Computed values

crystal, symmetry, system, functional, change of the net moment by a vacancy [μB]
CaPd3Ge2, C2/m, neutral Ca vacancy, DFT-r2SCAN, 0.00
α-AgSbS2, "C2/c, #15", neutral Vac_Sb defect, r²SCAN+rVV10, 0.84
NaZrNi, Cmcm, neutral Ni vacancy, DFT-r2SCAN, 0.14
CuAu-ordered Ga0.5Al0.5As, "P-4m2, #115", neutral Vac_Ga defect, r²SCAN+rVV10, 2.59